Computed values

Li2AuCl (Fm-3m, cubic) by DFT (r2SCAN) => formation energy -0.9 eV per atom
LiTaO2 (P63/mmc, hexagonal) by DFT-PBEsol => density 9.681 g/cm³, mean distance to the nearest neighbour 2.110 Å, lattice constant a 2.887 Å, lattice constant c 10.45 Å, mean distance from Ta to its 6 nearest neighbours 2.133 Å